1. CH<sub>3</sub>OH(ads) → CH<sub>2</sub>OH(ads) + H(ads) on chd-precovered (1.9 nm⁻²) Ru(0001), 1.59 nm² cell, chd: 1,3-cyclohexadiene: rev-vdW-DF2 carbon-hydrogen distance in the activated complex (bond being broken) 1.47 angstrom, magnitude of the TS imaginary frequency with the slab atoms held fixed 984 cm^-1, Q<sub>ads</sub>^TS (Bader, net) -0.18 e, ΔZPE‡ (forward) -0.16 eV